Calculated properties

Crystal & Symmetry & Theory & Result \\
\hline
CuNiS$_2$ (copper nickel sulfide) & P4$_2$/mmc & r²SCAN & D$_{calc}$ 4.73 g/cm³; E$_{compound}$ − E$_{competing}$ phases 38 meV per atom; cohesive energy (E$_{coh}$) 3.97 eV per atom; total density of states (TDOS) at E$_F$ 0.40 per eV per atom \\
YReB4 & Cmmm & GGA-PBE & shear modulus of elasticity 193 GPa; Young's modulus E 453 GPa \\